Calculated properties

diamond cubic silicon (Fd-3m), zinc at a substitutional site (Zn_Si), charge 0, spin 1, about C3v symmetry, nucleus: Si with 3 Si at 2.33 to 2.35 Å and 1 Zn at 2.45 Å, 2.45 Å from the atom with the most spin, mean of 3 alike by PBEsol on HSE06 geometries (remark: the ground state is unsure; sensitive to the k-mesh; the isotropic part lacks core polarization) -> isotropic ²⁹Si hyperfine coupling a -27.9 MHz, axial ²⁹Si hyperfine coupling b (A∥ = a + 2b) -9.72 MHz